DFT results

tetragonal silver indium telluride (AgInTe2) (P-4m2) was studied in HSE06, where its calculated lowest direct bandgap equals 0.69 eV. When AgInTe2 (I-42d) is measured, the smallest direct gap is 1.12 eV (300 K, absorption).

Within HSE06, Rb2Zn3Sn2S8 (Cccm) is found to have a calculated lowest direct bandgap of 2.95 eV and a calculated SOC-corrected band gap of 2.95 eV.

Within r2SCANh, rhombohedral ZnAlAsS (R3m) is found to have a calculated lowest direct bandgap of 2.38 eV, a calculated SOC-corrected band gap of 2.29 eV, a calculated density of 3.90 g cm⁻³ and a decomposition energy ΔEd (compound minus competing phases) of 3 meV per atom.

tetragonal Be2GaPN4 (I-4) was studied in HSE06, where its calculated lowest direct bandgap equals 5.23 eV, its calculated SOC-corrected band gap equals 5.18 eV, its calculated density equals 4.25 g cm⁻³ and its decomposition energy ΔEd (compound minus competing phases) equals 25 meV per atom.

tetragonal gold indium selenide (AuIn5Se8) (P-42m) was studied in HSE06, where its calculated lowest direct bandgap equals 0.97 eV and its calculated SOC-corrected band gap equals 0.89 eV.

tetragonal ordered Ba0.2Sr0.8O (I4/m) was studied in HSE06, where its calculated lowest direct bandgap equals 4.05 eV.

RbSn2CN3H6Br6 (R3) was studied in HSE06, where its calculated lowest direct bandgap equals 3.34 eV and its calculated SOC-corrected band gap equals 3.10 eV.

Within r²SCAN, kotoite-type Cd3(BO3)2 is found to have a calculated lowest direct bandgap of 2.09 eV.

Within HSE06, Ge2ClF3 (P212121) is found to have a calculated lowest direct bandgap of 5.04 eV and a calculated SOC-corrected band gap of 5.04 eV.

Cs2Sn2O3 (I213) was studied in HSE06, where its calculated lowest direct bandgap equals 2.22 eV and its calculated SOC-corrected band gap equals 2.12 eV.

ZrTiMoO7 (P21/c) was studied in HSE06, where its calculated lowest direct bandgap equals 3.97 eV.

Within HSE06, orthorhombic iron tin selenide (Fe8SnSe18) (Pnnm) is found to have a calculated lowest direct bandgap of 0.54 eV.

Within HSE06, monoclinic calcium gadolinium tantalum oxide (Ca2GdTaO6) (P21) is found to have a calculated lowest direct bandgap of 6.15 eV.

Within HSE06, orthorhombic lutetium magnesium oxide (Lu2Mg3O6) (Cmc21) is found to have a calculated lowest direct bandgap of 5.62 eV.

Within HSE06, orthorhombic beryllium titanium nitride (BeTiN2) (Pnma) is found to have a calculated lowest direct bandgap of 2.33 eV.

Within HSE06, rhombohedral barium niobium fluoride (BaNbF6) (R-3) is found to have a calculated lowest direct bandgap of 2.32 eV.